r2SCAN+rVV10 predicts that a neutral Zr vacancy in Zr2Co6B (space group Fm-3m) (36-atom cell, from the pure elements) (remark: doubtful: it includes the strain energy of another functional's geometry) has a formation energy of 4.91 eV. r2SCAN+rVV10 predicts that a neutral vacancy on the Cl sublattice (next to 1 Mg and 2 Mn) in MgMn2Cl6 (space group C2/m, monoclinic) (relative to the pure elements, supercell of 36 atoms) (remark: not the ground state) has a formation energy of 4.80 eV.